Simulation summary

Formula & Space group & System & Method & Result \\
\hline
hafnium nitride (HfN) & Fm-3m & Nb substituting for Hf at the cation-centred (111) coherent twin boundary & r2SCAN & Bader charge of Nb (on the site nearest the fault plane) 1.27 e; distance from Nb to its nearest atom (on the site nearest the fault plane) 2.311 Å; Bader charge of Nb (far from the fault) 1.38 e; distance from Nb to its nearest atom (far from the fault) 2.314 Å; relaxation volume (far from the fault) -1.2 Å³ \\
2H-tungsten diselenide & - & nitrogen-niobium pair (N$_\text{Se}$–Nb$_\text{W}$), 2H polytype, at the measured lattice, charge 0, atom: Nb with 1 N at 2.02 Å and 5 Se at 2.58 to 2.62 Å, part of the defect & r2SCAN & Bader charge of Nb (ground state) 1.60 e \\
monoclinic hafnium oxide & - & niobium-hydrogen pair (Nb$_\text{Hf}$–H$_\text{i}$), charge 0, atom: Nb with 1 H at 1.70 Å and 7 O at 1.96 to 2.29 Å, part of the defect & r2SCAN & Bader charge of Nb (ground state) 2.62 e \\